Calculated properties

Ta2NbSe3 (R32) by GGA-PBEsol → volume per atom 17.2 Å³/atom
Ti$_{5}$In$_{11}$ (P4mm) by MS0 → N(E) within ~0.4 eV of E$_{F}$ 0.486 states/eV per atom
Ba$_{2}$ScBiO$_{6}$ (Fm-3m) by Hartree-Fock → calculated maximum bandgap in the neighbourhood of the Fermi energy 12.48 eV, calculated electronic gap between occupied and empty levels 12.48 eV
Ta$_{2}$W$_{2}$O$_{11}$ (R-3m), ultrathin sheet, 1 layer by r2SCAN+D3(BJ) → E$_{vac}$ − E$_{CBM}$ 5.79 eV
TcP3 (Pnma), (010) surface, 4.6 Å film by HSE → calculated lowest direct band-gap energy E$_{dir}$ 0.909 eV
HfPdZn$_{4}$ (P4/mmm), neutral Pd antisite on the Zn site ($\mathrm{Pd_{Zn}}$) (8-fold site), 24-atom cell by BEEF-vdW → N(E) within ~0.4 eV of E$_{F}$ 0.467 states/eV per atom
La$_{2}$Au$_{2}$Al (101) (P4/mbm), 10.8 Å film by GGA-PBEsol → N(E) within ~0.2 eV of E$_{F}$ 0.741 states/eV per atom
Pt$_{12}$GaSn$_{3}$ (P4/mmm), neutral Ga antisite on the Pt site ($\mathrm{Ga_{Pt}}$) (site 3 of 5), 32-atom cell, from the pure elements by PET-OMat-S (machine-learned potential) → E$_{f}$ 0.49 eV
yttrium pentaphosphide (001) (P2$_{1}$/m), 5.2 Å film by PET-OMat-S+D3(BJ) (machine-learned potential) → γ$_{surf}$ 1.18 J/m²
SnGe$_{2}$SiO$_{8}$ (Cmmm), neutral Ge vacancy defect ($\mathrm{v_{Ge}}$), 24-atom cell by BLYP+D3 → net μ$_{spin}$ per cell 3.973 Bohr magnetons, highest spin magnetic moment among all atomic sites 0.587 Bohr magnetons
TiPt$_{12}$Sn$_{3}$ (P4/mmm), neutral Pt vacancy defect ($\mathrm{v_{Pt}}$) (site 4 of 5), 32-atom cell, from the pure elements by PET-OMat-S (machine-learned potential) → E$_{f}$ 1.29 eV
Co3Ni (I4/mmm), Ga substituting for Co (site 2 of 2), 1 in 24 by MACE-MPA-0 (machine-learned potential) → energy of substitution -0.51 eV
In$_{5}$P$_{3}$S$_{3}$ (Pmm2) by r²SCAN → E$_{f}$ -0.52 eV per atom
ScZr4N4 (I4/m), (001) surface, 4.5 Å film by PET-MAD-S 1.6 (machine-learned potential) → γ$_{surf}$ 1.79 J/m²
Sr$_{2}$Pd$_{4}$P$_{3}$ (100) (I-4m2), 6.3 Å film by r²SCAN → vacuum work function 3.88 eV
LiMgInO3 (Imm2), (010) surface, 4.3 Å film by HSEsol → calculated lowest direct band-gap energy E$_{dir}$ 3.469 eV
europium oxybromide (101) (P4/nmm), 10.6 Å film by GGA-PBEsol → calculated E$_{g}$ 0.00 eV
LiH$_{3}$N$_{3}$C$_{3}$O$_{3}$Cl (R3m), neutral H vacancy defect ($\mathrm{v_{H}}$), 28-atom cell by PBE0 → calculated electronic gap between occupied and empty levels 3.336 eV, net μ$_{spin}$ per cell 1 Bohr magnetons, highest spin magnetic moment among all atomic sites 0.457 Bohr magnetons
Ti4CrN4 (I4/m) by HSE → magnetic moment 0.14 μB/atom
CdHg$_{4}$Zn$_{3}$Te$_{8}$ (Cmm2), neutral interstitial Hg ($\mathrm{Hg_{i}}$), 32-atom cell by r²SCAN → calculated electronic gap between occupied and empty levels 0.000 eV
V5CoPt4 (P4/mmm) by HSE (remark: doubtful: it includes the strain energy of another functional's geometry) → E$_{f}$ -0.48 eV per atom
BaCo$_{3}$NiO$_{8}$ (R-3m) by r²SCAN (remark: doubtful: the k-points may have missed a band edge, or a crossing of bands) → calculated electronic gap between occupied and empty levels 0.117 eV
ZnSnPSb (Cc) by HISS → calculated E$_{g}$ 1.21 eV
SnSTe (I41md), neutral S-on-Sn antisite, 24-atom cell, from the pure elements by HSE (remark: doubtful: it includes the strain energy of another functional's geometry) → E$_{f}$ 1.57 eV